Within derived from a search for surface states (r2SCAN+rVV10), GaAl2P3 [#9] (remark: may differ on a face or cut of like energy) is found to have a share of the crystal's semilocal gap that the face keeps of 73 %. Within derived from a search for surface states (r2SCAN), Zn2GaPN4 [#82] is found to have a share of the crystal's semilocal gap that the face keeps of 55 %. calcium orthostannate (Ca2SnO4) [#227] was studied in derived from a search for surface states (r2SCAN), where its share of the crystal's semilocal gap that the face keeps equals 65 %. Sc3InS6 [#146] was studied in derived from a search for surface states (r2SCAN+rVV10) (remark: a learned potential puts a cut that couldn't be used 0.38 J/m² lower), where its share of the crystal's semilocal gap that the face keeps equals 82 %. Within derived from a search for surface states (r2SCAN), gamma-silicon nitride [#227] (remark: may differ on a face or cut of like energy) is found to have a share of the crystal's semilocal gap that the face keeps of 9 %. Zn3BeS4 [#121] was studied in derived from a search for surface states (r2SCAN) (remark: may differ on a face or cut of like energy), where its share of the crystal's semilocal gap that the face keeps equals 98 %. Within derived from a search for surface states (r2SCAN), ordered Ga0.25Al0.75N [#6] (remark: may differ on a face or cut of like energy) is found to have a share of the crystal's semilocal gap that the face keeps of 71 %. Ag2ZnGeSeS3 [#8] was studied in derived from a search for surface states (r2SCAN+rVV10) (remark: may differ on a face or cut of like energy), where its share of the crystal's semilocal gap that the face keeps equals 100 %.